First-principles data

Formula & Space group & Case & Functional & Remark & Result \\
\hline
Ba2TiPbO6 & Fm-3m & - & PBEsol & - & cell length a 8.257 angstrom; ρ 7.384 g cm⁻³; average nearest-neighbour interatomic distance 2.175 angstrom; min. O–1NN distance 1.964 angstrom; longest O–neighbour distance in the first coordination sphere 2.164 angstrom \\
Pt6GeSi2 & P-62m & -1% uniaxial strain along [11-20] & PBEsol & - & atomic volume 15 Å^3/atom \\
Ge₂HfO₈Zr & P2 & - & PBEsol+U & doubtful & hole effective mass (harmonic mean over directions) 2.507 m_0 \\
MgHgSe2 & P3m1 & - & GW (G₀W₀@PBE) & - & computed band gap Eg 0.8 eV \\